First-principles data

When a neutral Zn vacancy (site 1 of 3) in CdZn3S4 in R3m (32-atom cell, from the pure elements) is calculated with vdW-DF3-opt2 (remark: doubtful: it includes the strain energy of another functional's geometry), the formation energy is 3.81 eV.
We ran GGA-PBEsol on the neutral Pt vacancy (site 2 of 3) in SrPt₃ in R-3m (in the strontium-rich limit, using a cell of 36 atoms) and found that its formation energy is -0.14 eV.
We ran r²SCAN+D3(BJ) on a neutral Au vacancy (4-fold site) in CaAu2GaAl in P4/nmm (30-atom cell, from the pure elements) and found that its formation energy is 1.22 eV.
We ran optB88-vdW on the neutral Ti vacancy in TiWMo₂Si₈ in P4/mmm (vs. pure elements, 48 atoms/cell) (remark: doubtful: it includes the strain energy of another functional's geometry) and found that its formation energy is 3.62 eV.
We ran OFR2 on the neutral O vacancy (next to 2 Ti) in CaTi₂IrO₈ in Cmmm (vs. pure elements, 24 atoms/cell) (remark: doubtful: it includes the strain energy of another functional's geometry) and found that its formation energy is 0.83 eV.
We ran LDA on the neutral In vacancy (site 1 of 3) in In₅P₄As in C2/m (vs. pure elements, 30 atoms/cell) (remark: doubtful: it includes the strain energy of another functional's geometry) and found that its formation energy is 2.38 eV.
We ran r²SCAN on a neutral Mg antisite on the Rh site in MgRh₃Zn₂O₈ in R-3m (vs. pure elements, 28 atoms/cell) and found that its formation energy is -3.46 eV.
When the neutral In vacancy (site 3 of 3) in Ca₂RhIn₈ in P4/mmm (vs. pure elements, 33 atoms/cell) is calculated with N12 (remark: doubtful: it includes the strain energy of another functional's geometry), the formation energy is 1.52 eV.
When a neutral Hg-on-Cd antisite (site 1 of 2) in Cd3HgSe4 in Pmc21 (32-atom cell, from the pure elements) is calculated with LDA (remark: doubtful: it includes the strain energy of another functional's geometry), the formation energy is 0.68 eV.
When the neutral Y vacancy in Y₃NiAl₃Ge₂ in P31m (vs. pure elements, 27 atoms/cell) is calculated with HSE (remark: doubtful: it includes the strain energy of another functional's geometry), the formation energy is 3.19 eV.
We ran r²SCAN on a neutral Ga antisite on the In site (site 2 of 2) in Sc₃In₃Ga₂N₈ in C2/m (vs. pure elements, 48 atoms/cell) and found that its formation energy is -0.39 eV.
When a neutral Br vacancy in Fr2PdBr6 in Fm-3m (36-atom cell, from the pure elements) is calculated with HSE (remark: doubtful: it includes the strain energy of another functional's geometry), the formation energy is 0.54 eV.
We ran HSE on a neutral native Sc interstitial in Sc₃ZrO in Pm-3m (vs. pure elements, 35 atoms/cell) (remark: doubtful: it includes the strain energy of another functional's geometry) and found that its formation energy is 3.56 eV.
We ran SevenNet-0 (machine-learned potential) on a neutral Cu-on-Ag antisite in Ag2CuVTe4 in P-42m (32-atom cell, from the pure elements) and found that its formation energy is -0.29 eV.
We ran GGA-PBEsol on a neutral Ge antisite on the Co site (site 3 of 5) in FeCo₁₄Ge in P4/mmm (vs. pure elements, 32 atoms/cell) and found that its formation energy is -0.58 eV.
When a neutral native Ra interstitial in RaSrBr₄ in R-3m (vs. pure elements, 24 atoms/cell) is calculated with MS0 (remark: doubtful: it includes the strain energy of another functional's geometry), the formation energy is 2.27 eV.
When the neutral U vacancy in UGeTe in I4/mmm (vs. pure elements, 30 atoms/cell) is calculated with PET-OMat-S (machine-learned potential), the formation energy is 2.24 eV.
When the neutral Au vacancy in Sr₂Au in I4/mcm (in the gold-rich limit, using a cell of 24 atoms) is calculated with GGA-PBEsol, the formation energy is 1.62 eV.
We ran HSE06+D3(BJ) on the neutral S vacancy (site 1 of 2) in TiP₂S₆ in R3 (vs. pure elements, 36 atoms/cell) (remark: doubtful: it includes the strain energy of another functional's geometry) and found that its formation energy is 1.79 eV.
We ran HSE on the neutral In vacancy (next to 11 In and 1 Sr) in SrIn₈ in I4/mmm (in the indium-rich limit, using a cell of 27 atoms) (remark: doubtful: it includes the strain energy of another functional's geometry) and found that its formation energy is 0.16 eV.
We ran r²SCAN on the neutral O vacancy (site 5 of 5) in ZnMnSiO₅ in P-1 (vs. pure elements, 32 atoms/cell) (remark: not the ground state) and found that its formation energy is 2.80 eV.
We ran LDA on the neutral Mg vacancy in MgSc₄Cu₅ in P4/mmm (vs. pure elements, 40 atoms/cell) (remark: doubtful: it includes the strain energy of another functional's geometry) and found that its formation energy is 2.37 eV.
When the neutral Ti vacancy in TiRuAl₅ in P4/mmm (vs. pure elements, 28 atoms/cell) is calculated with LDA (remark: doubtful: it includes the strain energy of another functional's geometry), the formation energy is 1.65 eV.
We ran LDA on the neutral Br vacancy (site 2 of 2) in CsCuBr₃ in I4/mmm (vs. pure elements, 30 atoms/cell) (remark: doubtful: it includes the strain energy of another functional's geometry) and found that its formation energy is 1.27 eV.
We ran GGA-PBEsol on neutral interstitial Li in NaAlP₂S₆ in Fdd2 (vs. pure elements, 40 atoms/cell) and found that its formation energy is -0.47 eV.
We ran vdW-DF2 on the neutral Cu vacancy in Sr₂Cu₂ZrSe₅ in C2/m (vs. pure elements, 30 atoms/cell) (remark: doubtful: it includes the strain energy of another functional's geometry) and found that its formation energy is -0.21 eV.
We ran GGA-PBEsol on a neutral W antisite on the Hf site (site 2 of 3) in Hf₃W₃C₄Si₂ in P3m1 (vs. pure elements, 48 atoms/cell) (remark: doubtful: the cells may differ in a second way, such as a distortion that only some of them made, so their differences needn't come from the stated change) and found that its formation energy is 1.51 eV.
When a neutral Ba vacancy (next to 2 S, 3 Se and 1 Te) in Ba6SSe3Te2 in C2/m (36-atom cell, from the pure elements) is calculated with GGA-PBEsol, the formation energy is 6.41 eV.
When a neutral Al antisite on the Ga site (next to 4 As) in Ga₂Al₃As₃Sb₂ in Imm2 (vs. pure elements, 30 atoms/cell) is calculated with r²SCAN, the formation energy is -0.35 eV.
When a neutral Zn antisite on the Be site (site 1 of 2) in Be₂ZnTe₃ in Cc (vs. pure elements, 36 atoms/cell) is calculated with HSE (remark: doubtful: it includes the strain energy of another functional's geometry), the formation energy is -0.13 eV.
When a neutral Mo antisite on the Zr site in Zr₂MoGe₆ in C222 (vs. pure elements, 36 atoms/cell) is calculated with r²SCAN, the formation energy is 1.65 eV.
When a neutral O interstitial in Sr2BiNbO6 in R3 (30-atom cell, from the pure elements) is calculated with GGA-PBEsol, the formation energy is 0.39 eV.